Formula  Space group  Case  Functional  Remark  Closest F-B contact [angstrom]  d(F–V_B) with the vacancy at the nearest ideal B site [angstrom]
TaB2 (tantalum diboride)  P6/mmm, #191  F bound to the B vacancy, fluorine with 1 B in its first coordination shell  r²SCAN  the real crystal is probably full of vacancies, unlike this ideal one  1.48  0.94